* Mn2Co2AlIn3 [Fmmm]: DFT-PBE magnetic moment 0.94 μB per atom
* Co3Fe2Pt [Pmm2]: DFT-PBE magnetic moment 1.73 μB per atom
* iron monoaluminide [Pm-3m]: DFT-PBE magnetic moment 0.36 μB per atom
* FePd [R-3m], (11-20) surface, 8.0 Å film: DFT (LDA) magnetic moment 1.64 μB per atom
* CoCu [P-6m2]: WC magnetic moment 0.77 μB per atom
* L12 Fe3Pt: DFT-r2SCAN magnetic moment 2.32 μB per atom; vs measured: saturation moment per atom = 2.2 μB (Cu3Au (L1_2) type, ordered, extrapolated to 0 K, magnetization)
* CrGeTe2 [Pnnm]: DFT (LDA) magnetic moment 1.00 μB per atom
* SbVTeSe3, 2D slab: DFT-PBEsol magnetic moment 0.15 μB per atom
* nickel(110) [Fm-3m], film 9.9 angstroms in thickness: DFT (LDA) magnetic moment 0.65 μB per atom
* cesium nickel chloride(11-20) [P63/mmc], film 7.1 angstroms in thickness: DFT-PBEsol magnetic moment 0.40 μB per atom
* LaMnSi2(001) [Cmcm], film 10.0 angstroms in thickness: r2SCAN+rVV10 magnetic moment 0.71 μB per atom
* MnP-type chromium arsenide: DFT-r2SCAN magnetic moment 1.45 μB per atom; vs measured: CrAs (zincblende, F-43m): saturation moment per atom = 1.5 μB (film, 300 K, epitaxial on GaAs(001), field in plane, SQUID magnetometry)